{"compound": "Pb2AuReO6", "space_group": "#2", "method": "r2SCAN", "density [g/cm³]": 7.91, "energy above competing phases [meV/atom]": 23, "cohesive energy [eV/atom]": 4.71}
{"compound": "BaPt4Se6", "space_group": "#12", "method": "HSE06", "computed band gap [eV]": 1.26}
{"compound": "niobium(IV) selenide", "space_group": "#164", "method": "r²SCAN+D4", "net moment [μB per atom]": 0.01}
{"compound": "zirconium(III) bromide", "space_group": "#12", "method": "optB86b-vdW", "exfoliation energy [meV/Å²]": 16.6}
{"compound": "BeGeN2", "space_group": "Pna21", "method": "HSE06", "volume [Å³ per atom]": 9.1}
{"compound": "Pb2Fe5O9", "space_group": "#12", "method": "r²SCAN+U", "density [g/cm³]": 6.03, "energy above competing phases [meV/atom]": 62}
{"compound": "SmAu4In", "space_group": "#216", "method": "r2SCAN", "remark": "4f moments left out", "net moment [μB per atom]": 0.00}
{"compound": "Ba2Sr2Hg3O7", "space_group": "#166", "method": "r2SCAN", "shear modulus [GPa]": 13, "Young's modulus [GPa]": 35}
{"compound": "TaRhSn", "space_group": "P63/mmc", "method": "r²SCAN+rVV10", "energy of formation [eV per atom]": -0.32}
{"compound": "LaCo8Si5", "space_group": "I4/mcm", "method": "r2SCAN", "energy of formation [eV per atom]": -0.41}
{"compound": "UNi2Sn", "space_group": "#225", "method": "r2SCAN", "energy of formation [eV per atom]": -0.26}
{"compound": "LiEuO2", "space_group": "#62", "method": "r2SCAN", "density [g/cm³]": 6.04, "energy above competing phases [meV/atom]": 15, "cohesive energy [eV/atom]": 5.05}